DFT results

PBEsol+DMFT run on MnPt₇ in #65, +1.5% biaxial strain in the (001) plane, other dimensions held finished: computed band gap = 0.00 eV
SevenNet-l3i5 (machine-learned potential) run on La₅As₄Sb in #166 (remark: without LO-TO splitting) finished: highest zone-center phonon frequency = 164 cm⁻¹
rSCAN run on RuAl₃ in #194 finished: density of states within about 0.2 eV of the Fermi level = 0.250 states/eV per atom
r²SCAN run on Ti3Si4C7 in R3m, +2.4% biaxial strain in the (0001) plane finished: volume = 11.9 Å³ per atom
PBEsol run on MgHg₃S₂Se₂ in #160, on the lattice of MgPb3S2Se2 finished: density of states within about 0.2 eV of the Fermi level = 0.111 states/eV per atom
r²SCAN run on Ru3CuGa4 in R-3m, at 12 GPa finished: change in volume = -5.176 %
MACE-MPA-0 (machine-learned potential) run on Be₂ZnCd₅S₈ in #5 finished: formation energy = -0.74 eV per atom
r²SCAN run on W4C3 in R-3m finished: density = 16.14 g/cm³, mean distance to the nearest neighbour = 2.135 Å, lattice constant a = 3.071 Å, lattice constant c = 29.14 Å, mean distance from the W site to its first shell of neighbours = 2.160 Å
rVV10 run on IrMoO₅ in #51 finished: density of states within about 0.4 eV of the Fermi level = 0.386 states/eV per atom
r²SCAN run on CsCl-type CoSi in Pm-3m, -0.8% uniaxial strain along [001] finished: density = 6.874 g/cm³, mean distance to the nearest neighbour = 2.390 Å, shortest distance from Co to its first shell of neighbours = 2.390 Å, longest distance from Co to its first shell of neighbours = 2.390 Å, mean transverse strain = 0.269 % [lab value: unstrained CoSi (cubic, P213): density = 6.6 g/cm³]
N12 run on Ti₂Mo₈AlNi in #2 finished: density of states within about 0.4 eV of the Fermi level = 1.001 states/eV per atom
vdW-DF-C09 run on Ba₂Sr₂SiGe in #115 finished: lowest optical phonon at the zone centre (negative if imaginary) = 15.91 cm⁻¹
vdW-DF3-opt1 run on Co₄CuSe₈ in #216, -1.2% uniaxial strain along [001] finished: volume = 18.0 Å³ per atom
r2SCAN+D3(BJ) run on Hf3TaS2Te5Se in Pm, -1.5% biaxial strain in the (010) plane finished: density of states within about 0.4 eV of the Fermi level = 0.358 states/eV per atom, energy relative to the unstrained cell = 2.834 meV/atom, mean in-plane stress, positive in tension = -1.154 GPa
PBEsol+DMFT run on MnCl₂ in #125 finished: largest lasting moment of a d shell in the paramagnet = 4.900 μB, largest instantaneous moment of a d shell = 4.910 μB
HSE06+D3(BJ) run on TiPt₄S₃Se₇ in #156 (remark: doubtful: it includes the strain energy of another functional's geometry) finished: formation energy = -0.61 eV per atom